Calculated properties

Q: What does DFT-PBEsol give for B3AlPSb3 (space group R3m, #160)?
A: The volume is 18 Å³/atom.

Q: What does DFT-r2SCAN give for RbSrTlCl6 (space group P312) (on the lattice of CsSrTlCl6) (remark: without LO-TO splitting)?
A: The top optical phonon is 233 cm-1.

Task: estimate the DFT-PBEsol result for LiGaSi (space group P6_3/mmc, #194).
Answer: shear modulus (Hill average) 33.73 GPa, Young's modulus (Hill average) 81.56 GPa, elastic constant C11 186.8 GPa, elastic constant C12 60.11 GPa, elastic constant C13 7.45 GPa and elastic constant C33 37.11 GPa

Task: estimate the WC result for VAgSi2 (space group P4/mmm, #123) (remark: doubtful).
Answer: mean Fermi velocity 3.355 10⁵ m/s

Q: What does DFT (LDA) give for lanthanum scandium oxide (LaScO3) (space group P-6m2, #187) (remark: doubtful: it includes the strain energy of another functional's geometry)?
A: The energy of formation is -3.5 eV/atom.

Q: What does rev-vdW-DF2 give for ScTaP2 (space group P4/mmm, #123)?
A: The density of states within about 0.2 eV of the Fermi level is 0.498 states/eV per atom and the mean Fermi velocity is 6.714 10⁵ m/s.

Q: What does DFT-HSE06 give for RbCdInBr6 (space group P312, #149)?
A: The volume is 38 Å³/atom.

Q: What does DFT-PBEsol give for CoZnSn2O6 (space group R3)?
A: The elastic constant C13 is 108.0 GPa, the elastic constant C33 is 213.6 GPa, the elastic constant C44 is 34.73 GPa, the largest spin moment on one atom is 2.526 μB, the Poisson's ratio (Hill average) is 0.371 and the longitudinal speed of sound in a polycrystal is 5.865 km/s.

Q: What does vdW-DF-cx give for Ti2TaAu (space group Ama2) (on the lattice of Ti2VAu)?
A: The theoretical band gap is 0.0 eV.

Task: estimate the vdW-DF3-opt2 result for Ag2SiSe3 (space group Cmc2_1, #36).
Answer: volume 25 Å³/atom

Task: estimate the MACE-MPA-0 (machine-learned potential) result for Ni2CuAl3 (space group P-3m1, #164).
Answer: bulk modulus 158 GPa

Q: What does DFT-r2SCAN give for HfZr2TiO8 (space group P-42m, #111) (remark: without LO-TO splitting)?
A: The top optical phonon is 745 cm-1.

Q: What does DFT-PBEsol give for Na2PbCdCl6 (space group R3, #146) ([1-100] axis strained uniaxially by +1.5%)?
A: The static permittivity is 10.

Task: estimate the DFT-HSE06 result for CdY2Ag (space group P4/mmm) (+2.4% biaxial strain in the (001) plane).
Answer: theoretical band gap 0.0 eV

Q: What does DFT-r2SCAN give for Ba2SnS4 (space group Ama2, #40)?
A: The mean electron mass is 0.56 m_e.

Task: estimate the rev-vdW-DF2 result for ZrAuPb (space group P-6m2) (on the lattice of ZrAuGa).
Answer: density of states within about 0.4 eV of the Fermi level 0.543 states/eV per atom

Q: What does DFT-r2SCAN give for Hf2NbC3 (space group P-3m1, #164) ([0001] axis strained uniaxially by +1.6%) (remark: without LO-TO splitting)?
A: The top optical phonon is 640 cm-1.

Task: estimate the SevenNet-0 (machine-learned potential) result for Hf3C2F (space group P-3m1).
Answer: lowest optical phonon at the zone centre (negative if imaginary) 81.15 cm⁻¹

Q: What does HISS give for AuGaSe2 (space group I-42d)?
A: The theoretical smallest direct gap is 0.594 eV.

Q: What does DFT-r2SCAN give for famatinite-type Cu3AsSe4 ([001] axis strained uniaxially by -0.8%)?
A: The lowest optical phonon at the zone centre (negative if imaginary) is 61.15 cm⁻¹.

Task: estimate the HISS result for LaYSn2 (space group P4/mmm) (remark: doubtful).
Answer: mean Fermi velocity 4.077 10⁵ m/s

Task: estimate the PET-MAD-S 1.6+D3(BJ) (machine-learned potential) result for HgAlSI (space group P3m1, #156).
Answer: energy of formation -0.8 eV/atom

Q: What does SevenNet-0 (machine-learned potential) give for NbCrMo (space group Imma, #74)?
A: The shear modulus (Hill average) is 35.80 GPa, the Young's modulus (Hill average) is 101.1 GPa, the highest zone-centre vibration of the computed cell is 260.8 cm⁻¹, the energy of mixing from NbCr2 and NbMo2 in the Fd-3m structure is 12.63 meV/atom, the Poisson's ratio (Hill average) is 0.412 and the longitudinal speed of sound in a polycrystal is 5.284 km/s.

Q: What does r2SCAN+D3(BJ) give for cubic perovskite lithium metatantalate?
A: The highest zone-centre vibration of the computed cell is 1016 cm⁻¹.